{"compound": "PdRuBr6", "space_group": "C2/m", "method": "r2SCAN+rVV10", "4d-projected electron count per Pd site in the occupied bands": 8.9, "VBM-referenced center of mass of the occupied Pd 4d partial DOS [eV]": -2.11, "4d-projected electron count per Ru site in the occupied bands": 6.6, "VBM-referenced center of mass of the occupied Ru 4d partial DOS [eV]": -2.84, "4p-projected electron count per Br site in the occupied bands": 5.2, "VBM-referenced center of mass of the occupied Br 4p partial DOS [eV]": -2.65}
{"compound": "CaLa₂O₄", "space_group": "Pnma, orthorhombic", "method": "r²SCAN", "5d-projected electron count per La site in the occupied bands": 1.2, "VBM-referenced center of mass of the occupied La 5d partial DOS [eV]": -1.97, "4f-projected electron count per La site in the occupied bands": 0.2, "VBM-referenced center of mass of the occupied La 4f partial DOS [eV]": -1.09, "2p-projected electron count per O site in the occupied bands": 4.9, "VBM-referenced center of mass of the occupied O 2p partial DOS [eV]": -1.39}
{"compound": "MgPdAuGa", "space_group": "F-43m", "method": "r²SCAN", "4d-projected electron count per Pd site in the occupied bands": 9.5, "centroid of the occupied Pd 4d PDOS (EF = 0) [eV]": -3.20, "5d-projected electron count per Au site in the occupied bands": 9.7, "centroid of the occupied Au 5d PDOS (EF = 0) [eV]": -5.44, "4s-projected electron count per Ga site in the occupied bands": 1.4, "centroid of the occupied Ga 4s PDOS (EF = 0) [eV]": -7.10}
{"compound": "Ba3Sn2O7", "space_group": "I4/mmm", "method": "r²SCAN", "2p-projected electron count per O site in the occupied bands": 5.2, "VBM-referenced center of mass of the occupied O 2p partial DOS [eV]": -1.46}
{"compound": "Ni₂IrZn₈", "space_group": "C2/m, monoclinic", "method": "r²SCAN", "3d-projected electron count per Ni site in the occupied bands": 9.1, "centroid of the occupied Ni 3d PDOS (EF = 0) [eV]": -1.75, "5d-projected electron count per Ir site in the occupied bands": 8.6, "centroid of the occupied Ir 5d PDOS (EF = 0) [eV]": -2.71, "3d-projected electron count per Zn site in the occupied bands": 10, "centroid of the occupied Zn 3d PDOS (EF = 0) [eV]": -7.68}
{"compound": "Ba3Cr2SbO9", "space_group": "Ama2", "method": "r2SCAN+U", "5p-projected electron count per Sb site in the occupied bands": 1.1, "VBM-referenced center of mass of the occupied Sb 5p partial DOS [eV]": -5.65, "2p-projected electron count per O site in the occupied bands": 5.1, "VBM-referenced center of mass of the occupied O 2p partial DOS [eV]": -2.89}
{"compound": "V₅W₃O₂₀", "space_group": "P-1, triclinic", "method": "r2SCAN+U", "3d-projected electron count per V site in the occupied bands": 2.9, "VBM-referenced center of mass of the occupied V 3d partial DOS [eV]": -4.04, "5d-projected electron count per W site in the occupied bands": 3.0, "VBM-referenced center of mass of the occupied W 5d partial DOS [eV]": -5.75, "2p-projected electron count per O site in the occupied bands": 4.8, "VBM-referenced center of mass of the occupied O 2p partial DOS [eV]": -4.05}
{"compound": "Sr₄AgAuN", "space_group": "Cmcm, orthorhombic", "method": "r²SCAN", "4d-projected electron count per Ag site in the occupied bands": 9.9, "centroid of the occupied Ag 4d PDOS (EF = 0) [eV]": -4.87, "5d-projected electron count per Au site in the occupied bands": 9.9, "centroid of the occupied Au 5d PDOS (EF = 0) [eV]": -4.40, "2p-projected electron count per N site in the occupied bands": 4.9, "centroid of the occupied N 2p PDOS (EF = 0) [eV]": -1.66}
{"compound": "IrGaGe", "space_group": "F-43m, cubic", "method": "r²SCAN", "5d-projected electron count per Ir site in the occupied bands": 8.1, "centroid of the occupied Ir 5d PDOS (EF = 0) [eV]": -3.03, "4s-projected electron count per Ga site in the occupied bands": 1.2, "centroid of the occupied Ga 4s PDOS (EF = 0) [eV]": -6.84, "4p-projected electron count per Ga site in the occupied bands": 1.9, "centroid of the occupied Ga 4p PDOS (EF = 0) [eV]": -4.43}
{"compound": "Ba2AsTe5", "space_group": "Cm", "method": "r2SCAN+rVV10", "5s-projected electron count per Te site in the occupied bands": 1.9, "centroid of the occupied Te 5s PDOS (EF = 0) [eV]": -11.06, "5p-projected electron count per Te site in the occupied bands": 4.6, "centroid of the occupied Te 5p PDOS (EF = 0) [eV]": -2.61}
{"compound": "C4H6Cl4N2Te", "space_group": "P-1", "method": "r2SCAN+rVV10", "5s-projected electron count per Te site in the occupied bands": 1.9, "VBM-referenced center of mass of the occupied Te 5s partial DOS [eV]": -10.21, "5p-projected electron count per Te site in the occupied bands": 2.1, "VBM-referenced center of mass of the occupied Te 5p partial DOS [eV]": -4.45, "3p-projected electron count per Cl site in the occupied bands": 5.4, "VBM-referenced center of mass of the occupied Cl 3p partial DOS [eV]": -1.51}
{"compound": "ZrSe", "space_group": "Pnma, orthorhombic", "method": "r²SCAN", "4d-projected electron count per Zr site in the occupied bands": 3.2, "centroid of the occupied Zr 4d PDOS (EF = 0) [eV]": -2.77, "4p-projected electron count per Se site in the occupied bands": 4.5, "centroid of the occupied Se 4p PDOS (EF = 0) [eV]": -4.94}